Compound, Case, Functional, Remark, E_seg at the most stable site vs. the same site type in bulk CuAl2 (negative if bound) [eV]
θ-CuAl2 symmetric tilt grain boundary (112)[1-10] with substitutional Zn on Al sites, segregant areal density 1.21 nm^-2, r2SCAN meta-GGA, not checked against measurements; may include another fault beside the boundary; a lower structure may exist, -0.32